Computed values

Compound & Theory & Remark & Result \\
\hline
tetragonal MgAs4(100) with a hexagonal Tb(0001) overlayer & r²SCAN+rVV10 & this method failed a lab check: work of separation & separation work 2.24 J/m^2 \\
hexagonal Ta5N6(10-10) with an AlB2-type YSi2(10-11) overlayer & r²SCAN+rVV10 & - & separation work 2.85 J/m^2; shortest film–substrate distance 2.45 Å; work function of YSi2 minus that of Ta5N6 0.10 eV \\
trigonal Ag2BaS2(10-11) with a sillenite Bi12SiO20(110) overlayer & r²SCAN+rVV10 & - & separation work 0.77 J/m^2; shortest film–substrate distance 2.34 Å; dipole potential step across the interface 0.19 eV \\
InP/In0.8125Al0.1875As on InP(001) & HSE06 + SOC & - & conduction band lineup (In0.8125Al0.1875As measured from InP) -0.204 eV; valence band lineup (InP measured from In0.8125Al0.1875As) -0.429 eV; calculated band gap of InP 1.384 eV; calculated band gap of In0.8125Al0.1875As 0.751 eV \\
P4/mmm NbIr(101) on Cm AlGa3N4(010) [wurtzite (11-20)] & r²SCAN+rVV10 with HSE06 band edges & this method failed a lab check: a barrier's change between two metals on one substrate & Schottky barrier height for electrons 1.45 eV; Schottky barrier height for holes 2.28 eV \\
LaGa2 on SiGe(110) & r²SCAN with HSE06 band edges & this method failed its lab check & Schottky barrier height for electrons 0.64 eV; Schottky barrier height for holes 0.39 eV \\
cubic BaSnO3(110) with an orthorhombic TiSi(110) overlayer & r²SCAN+rVV10 & this method failed a lab check: work of separation & separation work 2.33 J/m^2 \\
rhombohedral AlF3(01-12) with a cubic AuZn(100) overlayer & r²SCAN+rVV10 & - & shortest film–substrate distance 2.04 Å; dipole potential step across the interface -1.45 eV \\
tetragonal GeO2(100) with a L-Mg2NF(001) overlayer & r²SCAN+rVV10 & - & separation work 0.80 J/m^2; shortest film–substrate distance 2.01 Å; dipole potential step across the interface -1.40 eV \\
cubic CdTe(110)/loellingite FeAs2(010) interface & r²SCAN+rVV10 with HSE06 band edges & - & valence band lineup (CdTe measured from FeAs2) 0.06 eV; conduction band lineup (CdTe measured from FeAs2) 0.03 eV \\
cubic GeTe(100) with a tetragonal AgAlSe2(101) overlayer & r²SCAN+rVV10 & - & separation work 0.42 J/m^2; shortest film–substrate distance 2.56 Å; dipole potential step across the interface 0.72 eV \\
cubic YSb(100) contact on rhombohedral NiBr2(0001) & r²SCAN+rVV10 with HSE06 band edges & this method failed a lab check: a barrier's change between two metals on one substrate & Schottky barrier height for electrons 1.04 eV; Schottky barrier height for holes 2.24 eV \\